DFT results

Calculations on InTa7O19 in P-6c2, #188 with r²SCAN yield a me* of 1.70 m₀.
Calculations on Sn4TeSe3 in Pm with r²SCAN+rVV10 yield a Sn–Se nearest-neighbor distance of 2.74 Å and a Sn–Te nearest-neighbor distance of 2.94 Å.
Calculations on AgCuS6 in C2/m, #12 with r²SCAN+rVV10 yield a S–S nearest-neighbor distance of 2.01 Å, a Cu–S nearest-neighbor distance of 2.28 Å and an Ag–S nearest-neighbor distance of 2.55 Å.
Calculations on LaNiZn in P-62m, #189 with r²SCAN yield an atomic volume of 20 Å³ per atom.
Calculations on RhZn2In in I-4m2 with r²SCAN yield a Fermi-level DOS projected onto Rh 4d orbitals (per eV per Rh atom) of 0.50, a Fermi-level DOS projected onto Zn 3d orbitals (per eV per Zn atom) of 0.009, a Fermi-level DOS projected onto In 5s orbitals (per eV per In atom) of 0.041 and a Fermi-level DOS projected onto In 5p orbitals (per eV per In atom) of 0.33.
With r²SCAN, we obtain for CaTi(BO3)2 in R-3 a me* (∥ ab) of 5.5 m₀ and a me* along c of 19 m₀.
With r²SCAN+U, we obtain for TlCoSbF6 in P3, #143 a formation energy per atom of -2.3 eV/atom.
Calculations on Rb5SiO4(OH) in C2/m, #12 with r²SCAN yield a mean net atomic charge of Rb from Bader analysis of 0.83 e, a mean net atomic charge of H from Bader analysis of 0.48 e, a mean net atomic charge of Si from Bader analysis of 3.26 e and a mean net atomic charge of O from Bader analysis of -1.58 e.
Calculations on BiF3 in P63/mmc, #194 with r²SCAN shifted to the HSE06 gap with spin–orbit coupling yield a RI (long-wavelength limit) of 1.93, an electronic contribution to the dielectric constant of 3.74, a n(589 nm) of 1.98, a birefringence in the long-wavelength limit of 0.038, a birefringence Δn at 589 nm of 0.044 and a Vd of 31. As measured, BiF3 (phase not stated) has a refractive index of 1.74 (at 589 nm).
With r²SCAN, we obtain for Cu2AgZn6 in C2/m, #12 an ε2 at 3 eV excluding the intraband (Drude) term of 15 and an ε2 at 5 eV excluding the intraband (Drude) term of 4.0.
Calculations on ZrTiF6 in R-3m, #166 with r²SCAN+U yield a magnitude of CQ(Ti) of 32.6 MHz, a frequency of the uppermost Ti NQR line of 6.97 MHz, an electric field gradient Vzz at F of 5.72 ×10²¹ V/m² and an EFG asymmetry parameter η at the F site of 0.12.
With r²SCAN+rVV10, we obtain for Fr6ICl5 in C2/m a ΔE_hull of 60 meV/atom, a volumetric mass density of 4.89 g/cm^3 and a SOC-corrected formation energy of -2.118 eV/atom.
Calculations on CaYAu6 in C2/m with r²SCAN yield an Au–Au nearest-neighbor distance of 2.98 Å, an Y–Au nearest-neighbor distance of 2.99 Å and a Ca–Au nearest-neighbor distance of 3.00 Å.
Calculations on BaCa2CdBr8 in P2/m, #10 with r²SCAN+rVV10 yield a me* of 0.60 m₀.
Calculations on RbYTe4 in P4/nbm, #125 with r²SCAN+rVV10 yield a n(Rb 4p) per atom summed over filled states of 6.0, an occupied Rb 4p band center relative to the valence band maximum of -11.96 eV, a n(Y 4d) per atom summed over filled states of 1.9, a n(Te 5s) per atom summed over filled states of 1.8, an occupied Te 5s band center relative to the valence band maximum of -11.49 eV and a n(Te 5p) per atom summed over filled states of 4.4.
Calculations on AgAl5 in P4/mmm, #123 with r²SCAN yield a spectral width of the hyperbolic regime of 0.00 eV and a ⟨ε2^inter⟩ (800–2500 nm) of 61.